Simulation summary

TiAl [P4/mmm] (L10 structure, in shear on (001) along [110], other stresses relaxed) was studied in r²SCAN (remark: run without spin, though a magnetic state lies lower at the highest stress; past the first instability in r2SCAN), where its strain normal to the plane (at 21% shear strain) equals 6.2 %, its strain normal to the plane (at 24.5% shear strain) equals 8.1 % and its strain normal to the plane (at 28% shear strain) equals 9.8 %.
SrF2 [Fm-3m, #225] (fluorite structure, (001)[100] shear, other stress components relaxed) was studied in r²SCAN (remark: past the first instability in r2SCAN), where its strain normal to the plane (at 49% shear strain) equals 10.2 %.
KTaO3 [Pm-3m, #221] (cubic perovskite, (110)[1-10] shear, remaining stress components relaxed) was studied in r²SCAN (remark: past the first instability in r2SCAN), where its strain normal to the plane (at 21% shear strain) equals 6.0 %, its strain normal to the plane (at 24.5% shear strain) equals 7.9 %, its strain normal to the plane (at 28% shear strain) equals 9.9 %, its strain normal to the plane (at 31.5% shear strain) equals 12.0 %, its strain normal to the plane (at 35% shear strain) equals 14.0 % and its strain normal to the plane (at 38.5% shear strain) equals 15.9 %.
Within r²SCAN, TaN [P-62m, #189] (ε phase, (01-10)[0001] shear, other stress components relaxed) (remark: past the first instability in r2SCAN) is found to have a strain normal to the plane (at 21% shear strain) of 3.1 %, a strain normal to the plane (at 24.5% shear strain) of 4.2 %, a strain normal to the plane (at 28% shear strain) of 5.3 % and a strain normal to the plane (at 31.5% shear strain) of 6.5 %.
Within r²SCAN, BAs [F-43m, #216] (shear plane (111), shear direction [11-2], isotropic tension held at 2 GPa, remaining stresses relaxed, with the hydrostatically expanded crystal as the stress and strain reference) is found to have a strain normal to the plane (at 1.4% shear strain) of 0.0 %, a strain normal to the plane (at 3.5% shear strain) of 0.0 %, a strain normal to the plane (at 7% shear strain) of 0.2 %, a strain normal to the plane (at 10.5% shear strain) of 0.3 %, a strain normal to the plane (at 14% shear strain) of 0.6 % and a strain normal to the plane (at 17.5% shear strain) of 0.8 %.
TiB2 [P6/mmm, #191] (AlB2-type, (10-10)[-12-10] shear, other stress components relaxed) was studied in r²SCAN, where its strain normal to the plane (at 1.4% shear strain) equals 0.0 %, its strain normal to the plane (at 3.5% shear strain) equals 0.1 %, its strain normal to the plane (at 7% shear strain) equals 0.2 %, its strain normal to the plane (at 10.5% shear strain) equals 0.5 %, its strain normal to the plane (at 14% shear strain) equals 0.9 % and its strain normal to the plane (at 17.5% shear strain) equals 1.5 %.
Ti5Si3 [P6_3/mcm, #193] (Mn5Si3-type, (01-10)[0001] shear, other stress components relaxed) was studied in r²SCAN, where its strain normal to the plane (at 1.4% shear strain) equals 0.0 %, its strain normal to the plane (at 3.5% shear strain) equals 0.1 %, its strain normal to the plane (at 7% shear strain) equals 0.2 %, its strain normal to the plane (at 10.5% shear strain) equals 0.4 %, its strain normal to the plane (at 14% shear strain) equals 0.8 % and its strain normal to the plane (at 17.5% shear strain) equals 1.3 %.
Within GGA-PBEsol, Ni3Al [Pm-3m, #221] (L1₂ structure, shear on (111) along [11-2], all other stresses relaxed) is found to have a strain normal to the plane (at 1.4% shear strain) of 0.0 %, a strain normal to the plane (at 3.5% shear strain) of 0.0 %, a strain normal to the plane (at 7% shear strain) of 0.1 % and a strain normal to the plane (at 10.5% shear strain) of 0.2 %.
ZrSi2 [Cmcm, #63] (C49 structure, axes c < a < b, in shear on (100) along [001], other stresses relaxed) was studied in r²SCAN, where its strain normal to the plane (at 1.4% shear strain) equals 0.0 %, its strain normal to the plane (at 3.5% shear strain) equals 0.2 %, its strain normal to the plane (at 7% shear strain) equals 0.6 % and its strain normal to the plane (at 10.5% shear strain) equals 1.4 %.
Within r²SCAN, RuO2 [P4_2/mnm, #136] (rutile-type structure, shear on (001) along [010], other stresses relaxed) is found to have a strain normal to the plane (at 35.9% shear strain) of -1.8 %, a strain normal to the plane (at 36.8% shear strain) of -2.5 % and a strain normal to the plane (at 38.5% shear strain) of -4.2 %.
NbN [Fm-3m, #225] ((110)[001] shear loading, all other σ_ij = 0) was studied in r²SCAN (remark: in r2SCAN the structure is unstable, or nearly so, even before it's strained; past the peak, where the crystal may have given way), where its strain normal to the plane (at 49% shear strain) equals 9.4 %.